Simulation summary

We ran SevenNet-0 (machine-learned potential) on Tl2SiSe3 (P-1) (-2.4% biaxial strain parallel to (001)) and found that its lowest q = 0 optical phonon frequency ν_opt (minus sign if imaginary) is 15.71 cm^-1.

When HfTi3Pd2 (P4mm) is calculated with r2SCAN, the phonon-limited basal-plane resistivity at 300 K is 18.50 μΩ-cm, the e-ph resistivity at 300 K (I ∥ c) is 33.53 μΩ-cm, the dimensionless electron–phonon coupling λ_el-ph is 0.391 and the electron mean free path λ (300 K) is 6.791 nm.